Task: estimate the r2SCAN's bands with HSE06's correction to the gap (without spin-orbit coupling) result for ordered CdTe<sub>0.2</sub>Se<sub>0.8</sub> in P3m1 (temperature: 300, doping: 20).
Answer: calculated band gap of the bands used, negative for an overlap 0.86 eV